| Formula | Symmetry | Method | Remark | Energy of mixing from CdZnSeTe and CdZnSeS in the R3m structure [meV/atom] |
|---|---|---|---|---|
| Cd3Zn3Se3TeS2 | Cm, no. 8 | HSE06 hybrid DFT | doubtful: it includes the strain energy of another functional's geometry | -1.182 |
| Cd3Zn3Se3Te2S | Cm, no. 8 | HSE06 hybrid DFT | doubtful: it includes the strain energy of another functional's geometry | -2.331 |